Simulation summary

When neutral Vac<sub>V</sub> (site 1 of 2) in TaHfVC<sub>3</sub> (P3m1, #156) (48-atom cell) is calculated with r2SCAN meta-GGA, the density of states within about 0.4 eV of the Fermi level is 0.307 states/eV per atom.
When Sn<sub>4</sub>Cu<sub>4</sub>AuPd<sub>3</sub> (I4mm, #107) is calculated with OFR2 (remark: doubtful: it includes the strain energy of another functional's geometry), the energy of mixing from PdCuSn and AuCuSn in the P4/nmm structure is 4.494 meV/atom.